Simulation summary

[MS2] Li2FCl (P4/mmm) (remark: doubtful): hole effective mass (harmonic mean over directions) = 0.983 m₀